Calculated properties

LaPtGeSi in Cmcm by PET-OMat-S (machine-learned potential) => shear modulus (Hill average) 50.57 GPa, Young's modulus (Hill average) 130.2 GPa, Poisson's ratio (Hill average) 0.287, longitudinal speed of sound in a polycrystal 4.389 km/s, transverse speed of sound in a polycrystal 2.399 km/s, elastic Debye temperature 290.8 K